First-principles data

We ran RPBE on diffusion of sulfur along the Σ3 (111)[1-10] symmetrical tilt grain boundary in face-centered cubic iridium (remark: the same calculation in r2SCAN missed its lab check) and found that its E(substitutional S) − E(most stable S state there) is 0.00 eV and its ΔE(S_Ir–V_Ir) vs. the lowest-energy S configuration there is 0.42 eV. When migration of S atoms through the bulk rhodium lattice is calculated with r²SCAN (remark: this method missed its lab check), the E(substitutional S) − E(most stable S state there) is 0.00 eV, the ΔE(S_Rh–V_Rh) vs. the lowest-energy S configuration there is 1.12 eV and the ΔE_int for S (interstitial or interstitialcy, relative to the most stable S state there) is 0.86 eV. We ran r²SCAN on sulfur interfacial diffusion at the coincidence-lattice interface of Ir(111) against O-terminated SiO2 α-quartz (0001) (near-coincidence 13:4 cell, rotated through 13.9°, SiO2 layer under -0.4% and -0.4% in-plane strain) (remark: this method missed its lab check; an idealized interface) and found that its E(substitutional S) − E(most stable S state there) is 0.41 eV, its ΔE(S_Ir–V_Ir) vs. the lowest-energy S configuration there is 0.11 eV and its ΔE_int for S (interstitial or interstitialcy, relative to the most stable S state there) is 0.00 eV.